{"formula": "near-interface oxygen vacancy in a-HfO2/a-SiO2", "case": "3.1 Å into the amorphous SiO2 from interface 1, at a site bonded to 2 Si", "xc": "HSE06", "remark": "one site in one model; this method missed its lab check", "vertical level above valence band of amorphous HfO2 (charge -2 to -1) [eV]": 4.13, "relaxation energy after the vertical transition (charge -2 to -1) [eV]": 1.37, "mass-weighted displacement ΔQ between the charge states (-1/-2) [amu^½ Å]": 8.0}
{"formula": "an O vacancy near the interface of amorphous HfO2 on amorphous Al2O3", "case": "3.1 Å into the amorphous Al2O3 from interface 2, at a site bonded to 3 Al", "xc": "HSE06", "remark": "one site in one model; a metastable level; this method missed its lab check; includes rebonding", "vertical level above valence band of amorphous HfO2 (charge +1 to 0) [eV]": 5.19, "relaxation energy after the vertical transition (charge +1 to 0) [eV]": 1.65, "vertical level above valence band of amorphous HfO2 (charge 0 to +1) [eV]": 1.28, "relaxation energy after the vertical transition (charge 0 to +1) [eV]": 2.26, "mass-weighted displacement ΔQ between the charge states (+1/0) [amu^½ Å]": 7.0}